First-principles data

Zn_Hf near the a-HfO2/a-In3GaZn2O8 interface, 0.9 Å into the amorphous HfO2 from interface 2, at a site bonded to 8 O by HSE06 (remark: one site in one model; a metastable level; includes a wider rearrangement of the stack; involves a charge at which the stack's own anions bond to each other; not converged with the cell's size; this method missed its lab check) → +2/+1 trap level above the valence band edge of amorphous In3GaZn2O8 1.05 eV, thermodynamic transition level (+2/+1), energy below the conduction band minimum of amorphous In3GaZn2O8 1.21 eV, +2/+1 trap level above the valence band edge of amorphous HfO2 1.01 eV, thermodynamic transition level (+2/+1), energy below the conduction band minimum of amorphous HfO2 4.55 eV
nitrogen on the oxygen site with added hydrogen near the interface of a-Al2O3 on a-In3GaZn2O8, 0.1 Å into the amorphous In3GaZn2O8 from interface 1 by HISS (remark: one site in one model; a metastable level in HSE06; the passivant doesn't stay bonded at the defect; includes a wider rearrangement of the stack; the same calculation in HSE06 missed its lab check) → +3/+2 trap level above the valence band edge of amorphous In3GaZn2O8 1.66 eV